[ωB97M-V/SMD//B3LYP-D4 with 12 explicit outer waters] aqueous [Ru(NH3)(OH)(H2O)4]⁺, octahedral, singlet: total intrinsic atomic orbital charge on the outer waters = 0.16 e
[ωB97M-V/SMD//B3LYP-D4 with 12 explicit outer waters] [MoF(OH)4(H2O)]⁻(aq), octahedral, spin multiplicity 3: total intrinsic atomic orbital charge on the outer waters = -0.30 e
[ωB97M-V/SMD//B3LYP-D4 with 12 explicit outer waters] neutral complex [Co(H3SiO4)2(H2O)4] in water, octahedral, quartet, ligand bound by 2 O, protonated at O ×6; ligand, in any protonation state: silicate: total intrinsic atomic orbital charge on the outer waters = 0.15 e
[ωB97M-V/SMD//B3LYP-D4 with 12 explicit outer waters] [In(C2H3N)(H2O)5]³⁺ complex in water, octahedral, singlet, ligand bound by 1 N; ligand, in any protonation state: acetonitrile: total intrinsic atomic orbital charge on the outer waters = 0.82 e